Calculated properties

Formula & Space group & System & Functional & Remark & Result & measured \\
\hline
clean C54-TiSi2(001) & - & surface Ti atom (bonded to 8 Si, and to Cl of the adsorbate; 0.1 Å above the adsorbate-free surface's top heavy atom) beside reacted MoO2Cl2 (split into ClMoO2 (on Si and Ti) and Cl (on Ti)), coverage 0.64 × 10¹⁴ cm⁻² & r²SCAN+rVV10 & the thin slab distorts; the surface is metastable, as it has a lower form; other products may be lower & shortest bond length Ti-Si 2.63 Å; longest bond length Ti-Si 2.93 Å; bond length Ti-Cl (to the adsorbate) 2.28 Å & - \\
beta-Ga2O3 & C2/m & C on O's site next to C on O's site, charge -2, at a 3-fold site of O, Ci but nearly C2h symmetry & PBEsol at r²SCAN's lattice & - & bond length C-C (at the defect) 1.563 Å & - \\
KAu4Sn6 & Fddd & r2SCAN structure, axes a < b < c & LAK & - & ballistic conductance per area (across the (111) plane) 0.319 ×10¹⁵ S/m² & - \\
amorphous InGaZnO4 (a-InGaZnO4) & - & O atom (bonded to 2 In and 1 Ga; 2.61 Å from the defect) at interstitial H (charge +1; as a hydroxyl; nearest metals Ga at 2.5 Å, In at 2.6 Å, In at 2.8 Å, Zn at 2.8 Å and Ga at 2.8 Å) & HSE06 on r²SCAN geometries & such values missed their lab check; a learned potential made the glass & quadrupole coupling C_Q of ¹⁷O 5.49 MHz & - \\
a-HfO2 (6.7 OH/nm²) & - & reaction PhSH → SPh* + H* (by S-H scission; PhSH = benzenethiol), supercell area of 1.19 nm² & HSE06-D3(BJ)//r²SCAN+rVV10 & r2SCAN+rVV10 missed its lab check on barriers; one patch of a glass that a learned potential made & activation barrier (from the adsorbed state) 0.09 eV; transition-state energy (relative to the separated reactants) -1.17 eV & - \\
gaseous ZnH(OSiMe3) & - & name: hydrido(trimethylsiloxo)zinc & ωB97M-V without VV10//ωB97X-D3(BJ) & - & dipole moment 0.91 D & - \\
pair of neutral C and Ba atoms in vacuum & - & most stable electronic state found, E = 0 for the dissociated atoms & scalar-relativistic Hartree-Fock & not checked against measurements & interaction energy (0.15 Å apart) 10876.7 eV; interaction energy (0.2 Å apart) 6265.0 eV; interaction energy (0.25 Å apart) 3873.0 eV; interaction energy (0.3 Å apart) 2555.1 eV; interaction energy (0.35 Å apart) 1782.6 eV; interaction energy (0.4 Å apart) 1291.1 eV & - \\
gas-phase reaction Zr(vinyl)(NMe2)3 → Zr(NMe2)3 + vinyl & - & - & a collision-limit estimate on PBE0-D3(BJ) & not checked against measurements & log10 of an upper bound on the high-pressure rate constant in s⁻¹ (200 °C) -18.2; log10 of an upper bound on the high-pressure rate constant in s⁻¹ (300 °C) -11.8; log10 of an upper bound on the high-pressure rate constant in s⁻¹ (400 °C) -7.2 & - \\
amorphous SiO2 with 4.1 OH per nm² & - & reaction [C4H10O2Si]H* + Hf(NMe2)4 → [C4H10O2Si]Hf(NMe2)3* + HNMe2 (Hf(NMe2)4 = tetrakis(dimethylamido)hafnium) at a full inhibitor layer of butyltrihydroxysilane (bound by Si(nBu)(OH)3 + H* → SiC4H11O2* + H2O; 2.8 per nm²), less one molecule per cell,, 1.45 nm² cell & r²SCAN+rVV10 & not checked against measurements; from a constrained structure, not a true saddle; one patch of a glass that a learned potential made; the slab has a lower form & transition-state energy (relative to the separated reactants) -1.12 eV; activation barrier (from the adsorbed state) 0.01 eV & - \\
β-Si3N4(0001) with 6.0 OH and 6.0 NH per nm² & - & ordered monolayer of the silanetriol C18H40O3Si (O-H* + R-Si(OH)3 → O-Si(OH)2R* + H2O, R = octadecyl), 4 molecules per nm², 2 per cell & optB88-vdW on rev-vdW-DF2 geometries & not checked against measurements; the silanes aren't cross-linked & reaction energy per molecule (from the uncoated surface and the gas, negative if favourable) -2.48 eV & - \\
the hcp Ru(0001) / 12 atomic planes of O-terminated rutile RuO2(100) / hcp Ru(0001) junction & - & listed from the bottom up, matched at 12:5:12 surface cells, strained by up to 3%, close-packed rows parallel & r²SCAN & an idealized interface; a layer is distorted or partly rebuilt; a lower structure may exist & interlayer spacing (between the RuO2 and the upper Ru) 1.52 Å; shortest O-Ru distance (between the RuO2 and the upper Ru) 1.99 Å; shortest Ru-Ru distance (between the RuO2 and the upper Ru) 2.46 Å & - \\
clean Ru(0001) surface & - & (cyclopentadienyl)tris(dimethylamido)hafnium adsorbed on a full inhibitor layer of benzaldehyde (bound by benzaldehyde → C7H5O* + ½ H2; 2.5 per nm²), less one molecule per cell,, supercell area of 1.57 nm² & optB88-vdW//r²SCAN+rVV10 & not checked against measurements & molecular adsorption energy (negative if bound) -1.28 eV & - \\
gaseous WHF4⁻ & - & triplet, anion of: tetrafluorohydridotungsten & ωB97X-D3(BJ) & - & Hirshfeld charge on the W atom 0.42 e; Hirshfeld charge on the H atom -0.12 e; Hirshfeld charge on each F atom -0.33 e; Hirshfeld spin population on the W atom 1.67; Hirshfeld spin population on the H atom 0.04; Hirshfeld spin population on each F atom 0.07 & - \\
δ-ZnCl2 cut to expose its (100) plane & - & reaction Zn* + TMEDA(g) → Zn(TMEDA)* (TMEDA = tetramethylethylenediamine) at a top Zn atom (originally bonded to 4 Cl), cell area 1.82 nm² & ωB97M-V//r²SCAN+rVV10 & not checked against measurements & reaction energy of the ligand's uptake -1.19 eV & - \\
reaction Rh(CH2CHCH2)* + O* → Rh* + CH2CHCH2O* on Rh(111) & - & - & RPBE//rev-vdW-DF2 & the saddle is only one stage's, and another may be higher; DFT didn't follow the whole path & activation barrier from the separately adsorbed reactants 2.12 eV & - \\
cobalt monosilicide(3 1 0) surface & No. 198 & outer planes as cut: Si/Si/Co/Si at depths of 0.0/0.2/0.3/0.6 Å & rev-vdW-DF2 & not checked against measurements & work function 4.96 eV & CoSi (P213): work function = 4.87 eV (polycrystal) \\
*CCO → *C2 + *O on Mo(110) predosed with oxygen to 10.7 atoms nm⁻² & - & A = 1.12 nm² & rev-vdW-DF2 & this method missed its lab check on clean surfaces' barriers; the layer has a lower arrangement that the search missed; the barrier may be too high, as the path starts above the reactants' lowest state; the layer rearranges into a higher form than its reference, and a lower one may exist & activation barrier from the adsorbed reactant 2.16 eV; energy of the transition state less that on the clean surface, both relative to the gas 1.87 eV & - \\
pair of neutral Cr and Mn atoms in vacuum & - & b = 0 trajectory on the lowest electronic state found, as a function of relative translational energy & scalar-relativistic CCSD(T) & not checked against measurements; less sure, as one determinant describes the pair poorly & distance of closest approach (at 3 eV) 1.486 Å; distance of closest approach (at 10 eV) 1.268 Å & - \\
clean amorphous Al2O3 & - & Cl atom (in Cl2Si; bonded to Si; one of 2 alike) of reacted SiCl4 (split into Cl2Si (on O) and 2 × Cl (on Al)), coverage 0.90 × 10¹⁴ cm⁻² & HSE06 ΔSCF on r²SCAN+rVV10 geometries & its lab check passed, but had no case like this; one small patch, and a learned potential made the glass; other products may be lower & core-level Cl 2p3/2 binding energy (from the vacuum level of the adsorbate-free surface, calibrated to one measured line) 206.53 eV & - \\
cluster of 2 Pt atoms on Ti(0001) & - & best structure from the search, no reaction with the substrate & r²SCAN+rVV10 & this method missed its lab check; the slab's magnetism may be an artefact & binding energy per atom against isolated adatoms (positive if bound) 0.10 eV; energy to detach one atom as an isolated adatom 0.21 eV; energy per atom relative to the bulk metal -1.19 eV; binding energy per atom against free atoms (positive if bound) 7.30 eV & - \\
Si(111) whose top-layer Si atoms each carry one F & - & etch step (*Si)3SiF + Cl(g) → (*Si)2SiClF + *Si• (Cl• breaking the Si-Si back bond), cell area 1.15 nm² & HSE06-D3(BJ)//r²SCAN+rVV10 & not checked against measurements; without the halogen atom's spin-orbit coupling & reaction energy (from the separated reactants to the product) -1.46 eV; reaction energy (from the separated reactants to the product, at the best site found) -1.55 eV & - \\
reaction Ti(cyclo[CCHCHCHCH])Cl3* → TiCl3* + cyclo[CCHCHCHCH]* on Al-terminated γ-TiAl(110) & - & - & rev-vdW-DF2 & this method puts whole depositions too far uphill & reaction energy (each species adsorbed separately) 0.41 eV & - \\
4H-silicon carbide & No. 186 & Si vacancy adjacent to an interstitial O atom, 4H polytype, charge +1, spin 1/2, on the hexagonal site of Si, about Cs symmetry, nucleus: C with 4 Si at 1.88 to 1.89 Å, 2.89 Å from the atom with the most spin & DD-PBE0 on HSE06 geometries & a lower, rearranged state exists & isotropic ¹³C hyperfine coupling a 14.6 MHz; axial ¹³C hyperfine coupling b (A∥ = a + 2b) 4.50 MHz; net spin on the atom (in its Voronoi cell) 0.041 electrons & - \\
In-Zn-O in the amorphous phase (In:Zn at. ratio 5:1) & - & O atom (bonded to 4 In; 3.22 Å from the defect) at an O vacancy (charge +2; the missing O was bonded to 3 In; nearest metals In at 2.0 Å, In at 2.3 Å, In at 2.7 Å, In at 3.2 Å and In at 3.3 Å) & r²SCAN & such values missed their lab check; a learned potential made the glass & quadrupole coupling C_Q of ¹⁷O -3.01 MHz; field-gradient asymmetry η 0.69 & - \\